Calculated properties

r2SCAN ΔSCF on r2SCAN+rVV10 geometries predicts that a C atom (in C4F3; bonded to F and C, and to N of the surface) of reacted hexafluorobutadiene (split into 3 × F (on Al) and C4F3 (on Al and N)) on bare AlN(10-10) (coverage 1.08 per nm²) (remark: not checked against measurements; other products may be lower) has an initial-state contribution to the C 1s core-level shift relative to C bonded to 2 F and C in gas-phase C₄F₆ of -1.03 eV. r2SCAN ΔSCF on r2SCAN+rVV10 geometries predicts that a C atom (bonded to 3 H and Al; one of 3 alike) of intact adsorbed AlMe3 on (111)-oriented TiN with one NH on every N site of the next growth layer (θ = 1.08 nm⁻²) (remark: not checked against measurements; an idealized termination) has an initial-state part of the C 1s shift (relative to C bonded to 3 H and Al in gaseous AlMe3, after adding the adsorbate-free surface's work function) of -1.70 eV.